formula & symmetry & functional & result \\
\hline
AuCdCsSe2 & Cmme, orthorhombic & PET-OMAD-S (machine-learned potential) & formation energy per atom -0.68 eV/atom \\
As3BIn3Sb & Pmm2, orthorhombic & PET-MAD-S 1.6 (machine-learned potential) & lowest optical-branch frequency at the BZ center (negative for an imaginary mode) 40.16 cm-1 \\